Computed values

formula; case; functional; volume per cation [Å3]; axial ratio c/a
Al0.67Sc0.33N in the flat-layer P6_3/mmc-type hexagonal structure (planarity imposed), with Ca on 4.17% and Si on 4.17% of cation sites; stress-free, one quasi-random Al28Sc16Si2Ca2N48 cell; r²SCAN+rVV10; 22.22; 1.236